DFT results

| formula | symmetry | case | functional | remark | result |
|---|---|---|---|---|---|
| titanium-doped R3m InGaZnO$_{4}$ with a dopant concentration of 3.1×10²¹ cm⁻³ (25% of the zinc sites) | - | crystalline, Ga and Zn in distinct layers, ordered neutral dopants, lattice constants fixed at pristine r2SCAN values, SOC neglected | TASK on r2SCAN geometries | not checked against measurements; dopant states pin the Fermi level, so the carrier count is an estimate | E$_{F}$ − E$_{CBM}$ 1.581 eV |
| bare CoSi2(111), ending in a Si-Co-Si trilayer | - | F atom (bonded to Si; one of 2 alike) of intact adsorbed SiF2, coverage 0.91 per nm² | r2SCAN ΔSCF on r2SCAN+rVV10 geometries | not checked against measurements | F 1s CLS vs. Si-bonded F in gas-phase SiF$_{2}$ (WF of the adsorbate-free surface added) -2.28 eV; F 1s binding-energy shift excluding final-state relaxation, relative to F bound to Si in gaseous SiF$_{2}$ and aligned to the vacuum level by adding the adsorbate-free work function 0.27 eV; final-state component ΔE$_{final}$ of the F 1s shift from F bonded to Si in SiF$_{2}$ gas, after addition of the work function of the surface without adsorbate -2.55 eV |
| t-phase ZrO$_{2}$ (space group P42/nmc) with 3.12 cation% In and 3.12 cation% Nb | - | relaxed lattice parameters and positions (zero stress), one Zr$_{30}$InNbO$_{64}$ SQS, no configurational averaging | r2SCAN+rVV10 | - | Bader charge of In (average) 2.03 e; Bader charge of Zr (average) 2.70 e; Bader charge of Nb (average) 2.85 e; Bader charge of O (average) -1.34 e |
| Ni on free-standing pristine 1L 1H-MoS$_{2}$ under +4% biaxial strain (tensile) | - | - | rev-vdW-DF2 on r2SCAN+rVV10 geometries | the same calculation in r2SCAN+rVV10 missed its lab check | binding energy at the most stable site, relative to the free atom (positive = bound) 3.58 eV; energy at the top of the pass-through barrier, relative to the atom far from the sheet -1.53 eV |
| amorphous In-Ga-Zn oxide (In:Ga:Zn = 5:1:3) | - | O atom (bonded to 4 In at 2.08 to 2.31 Å) (the higher in coupling of 2 such), defect-free, quenched sample 3 | LAK on r2SCAN geometries | such values missed their lab check; a learned potential made the glass | ¹⁷O quadrupole coupling C_Q (eQV_zz/h) 2.81 MHz |
| α-quartz SiO2(0001) with 9.7 geminal silanols per nm² | - | reaction O-H* + SiMe3(NMe2) → O-SiMe3* + HNMe2 (first ligand exchange), A = 1.44 nm² per surface cell | r2SCAN+rVV10 | not checked against measurements | adsorption energy before reaction (negative if bound) -0.79 eV; ΔE$_{rxn}$ from the separated reactants to the separated products -0.85 eV; ΔE$_{rxn}$ from the separated reactants to the adsorbed products, prior to desorption -1.20 eV; energy required to desorb the gaseous product 0.35 eV |
| low-density a-InGaZnO$_{4}$ model with ρ = 5.24 g·cm⁻³ | - | O atom (bonded to 2 Ga and 1 Zn at 1.84 to 2.01 Å), quenched structure 8, no defects | r2SCAN with semicore states | such values missed their lab check; a learned potential made the glass | ¹⁷O quadrupole coupling C_Q (eQV_zz/h) -5.00 MHz |
| Al | Fm$\bar{3}$m, No. 225 | one hydrogen atom captured by a single vacancy, nearest neighbors of H: 3 Al | r2SCAN+rVV10 on rescaled r2SCAN geometries | - | binding energy E$_{b}$ between the vacancy and the H interstitial (zero-point vibrations omitted, positive if binding is favourable) 0.46 eV; H–vacancy binding energy (relative to interstitial H, positive for attraction, with r2SCAN ZPE correction) 0.47 eV |
| gaseous WOBr | - | name: bromooxotungsten | ωB97M-V//ωB97X-D3(BJ) | a ground state's spin is unsure | tungsten 6s content of the orbital containing the added electron in the relaxed negative ion 64 %; tungsten 5d content of the orbital containing the added electron in the relaxed negative ion 27 %; RMS orbital radius of the additional electron in the relaxed negative ion 2.0 Å |
| Nb | Im$\bar{3}$m, No. 229 | slip by 1/2[1$\bar{1}$1] on the (110) plane, 2% biaxial compressive strain in the plane | LDA on r2SCAN geometries | not checked against measurements | unstable stacking energy, atoms relaxed only perpendicular to the fault plane 692 mJ/m² |
| ZrO$_{2}$:Sr (3.12 cat%) in the monoclinic P21/c phase with compensating V_O on 1.56% of sites | - | lattice-matched to the polar phase's (001) plane under +1% biaxial strain, own minimum-energy orientation, cation disorder from a single Zr$_{31}$SrO$_{63}$ SQS | r2SCAN+rVV10 | - | lattice parameter β of the monoclinic cell 98.8 °; V per cation 35.42 Å³; half the trace of the in-plane stress tensor (tensile positive) 3.0 GPa |
| Pca2₁ HfO$_{2}$ with 3.12% Sr on cation sites, compensated by vacancies on 1.56% of O sites | - | single-domain (001) epitaxial film at -1% in-plane biaxial strain, single Hf$_{31}$SrO$_{63}$ SQS, 1 ∥ long axis, 3 ∥ polarization defined relative to the fluorite phase | r2SCAN+rVV10 | not checked against measurements | stiffness matrix element C44 97 GPa; stiffness matrix element C55 97 GPa; stiffness matrix element C66 136 GPa |
| dissociation of TiOBr$_{2}$ into TiBr$_{2}$ and O in the gas phase | - | - | PBE0-D3(BJ)//ωB97X-D3(BJ) | not checked against measurements | energy required to break the bond at T = 0 K 6.27 eV |
| loss of one H atom from adsorbed CH$_{3}$NC(CH)O to the Ru(10$\bar{1}$1) surface, leaving CH$_{3}$NC(C)O* and H* | - | - | r2SCAN+rVV10//rev-vdW-DF2 | not checked against measurements | energy change of the surface reaction, each species adsorbed on its own -0.52 eV |
| clean Si(001)-2×1, with its top layer of As | - | reaction Si (adatom) + As (top layer) → Si (top layer) + As (adatom) (incorporation of an adatom), 2.36 nm² cell | rev-vdW-DF2//r2SCAN+rVV10 | not checked against measurements | E$_{incorp}$ (negative if energetically favourable) 0.10 eV |
| hexagonal GaN | - | Cr$_{Ga}$ center, lowest-energy configuration for each charge state | DFT-r2SCAN | not checked against measurements | relaxation volume for q = +1, E$_{F}$ at the VBM -0.3 Å³; relaxation volume in charge state +1 with the Fermi level at the conduction band minimum 5.4 Å³; sensitivity of the defect formation energy to biaxial tensile strain in the (001) plane, charge state +1, electron chemical potential at the VBM -31 meV/%; strain derivative of the defect formation energy under uniaxial tension along [100], charge state +1, Fermi level at the VBM -10 meV/% |